LiYbO2 (lithium ytterbium oxide), (001)-oriented film, about 7 Å thick by DFT (PBEsol) (remark: 4f levels left out) => ionisation energy 4.59 eV
SiC (space group R3m), sheet, 3 layers by HISS (remark: doubtful) => ionisation energy 5.20 eV [expt.: SiC (cubic, F-43m): ionisation energy = 7 eV (photoemission threshold)]
tetragonal In2GeTe(110) slab (space group #122), 4.5 Å film by HISS => ionisation energy 5.50 eV
KCuTe, (11-20)-oriented film, about 11 Å thick (on the ordered crystal's own axes) by hybrid DFT (HSE06) => ionisation energy 4.44 eV
rhombohedral MgSnO3 (magnesium metastannate) (space group #161), (11-20) face, 5.3 Å film by TASK => ionisation energy 6.50 eV
tetragonal LaVO4 (lanthanum vanadate) (space group #88), (001) face, 8.9 Å film by DFT (PBEsol) => ionisation energy 6.82 eV
stishovite (silica) (space group #136), (100) face, 10.5 Å film by DFT (LDA) => ionisation energy 8.88 eV [expt.: SiO2 (amorphous): ionisation energy = 9.4 eV]
orthorhombic RbAu2PSe4(010) slab (space group #23), 12.0 Å film by DFT (PBEsol) => ionisation energy 4.93 eV
MgZn4Se4Te (space group Imm2), (010) surface, 6.1 Å film by r2SCAN+D3(BJ)-ATM => ionisation energy 5.50 eV
orthorhombic In2SnTeO8(010) slab (space group #65), 7.0 Å film by DFT (r2SCAN) => ionisation energy 7.89 eV
trigonal ZnBi2O6(10-10) slab (space group #162), 9.5 Å film by DFT (r2SCAN) => ionisation energy 7.10 eV
monoclinic Ca3N2 (calcium nitride) (space group #12), (001) face, 15.1 Å film by hybrid DFT (HSE06) => ionisation energy 2.72 eV
tetragonal ordered CaSe0.8Te0.2(001) slab (space group #87), 6.0 Å film by hybrid DFT (HSE06) => ionisation energy 5.47 eV
monoclinic Ag3MnF7(010) slab (space group #8), 7.1 Å film by DFT (PBEsol) => ionisation energy 6.75 eV
monoclinic BaScAuS3(010) slab (space group #11), 3.9 Å film by HISS => ionisation energy 6.22 eV
barite-type TlO4Cl(001) slab, 3.7 Å film by DFT (PBEsol) => ionisation energy 7.29 eV
Bi2Se2Te (space group Immm), (100) surface, 10.6 Å film by optB88-vdW => ionisation energy 5.15 eV
monoclinic Li2CaBr4(110) slab (space group #12), 8.1 Å film by DFT (r2SCAN) => ionisation energy 7.31 eV
BeZnS2 (space group Pmc21), (010) surface, 6.3 Å film by HSEsol => ionisation energy 6.74 eV
trigonal Cd2HgSe2Te(11-20) slab (space group #156), 8.8 Å film by r2SCAN+D3(BJ) => ionisation energy 5.60 eV
rhombohedral MnHfF6(10-10) slab (space group #148), 6.7 Å film by DFT (r2SCAN) => ionisation energy 7.11 eV
monoclinic Al2Si2O7(010) slab (space group #12), 12.2 Å film by WC => ionisation energy 7.41 eV
trigonal ordered Sr0.5Ca0.5CuAs(11-20) slab (space group #164), 8.3 Å film by hybrid DFT (HSE06) => ionisation energy 3.86 eV
rhombohedral ordered Ga0.6Al0.4P0.8Sb0.2(11-20) slab (space group #160), 7.9 Å film by r2SCAN+SOC => ionisation energy 5.30 eV
orthorhombic BaPdCl4(010) slab (space group #60), 12.4 Å film by HISS => ionisation energy 7.60 eV
SrO2 (space group Immm), (110) surface, 9.1 Å film by DFT (r2SCAN) => ionisation energy 4.09 eV
rhombohedral ordered In0.5Al0.5As0.5Sb0.5(11-20) slab (space group #160), 8.6 Å film by HISS => ionisation energy 5.46 eV
trirutile-type nickel tantalate(001) slab, 4.5 Å film by HSEsol => ionisation energy 8.69 eV
monoclinic ordered In0.5Al0.5Se(010) slab (space group #9), 8.7 Å film by hybrid DFT (HSE06) => ionisation energy 5.68 eV
Ag3AsS4 (space group Pmn21), (100) surface, 11.6 Å film by hybrid DFT (HSE06) => ionisation energy 6.37 eV
monoclinic Cs2NaVO4(010) slab (space group #11), 15.3 Å film by vdW-DF-cx => ionisation energy 4.81 eV
Mg3SeTe2 (space group Cc), (010) surface, 13.3 Å film by hybrid DFT (HSE06) => ionisation energy 6.32 eV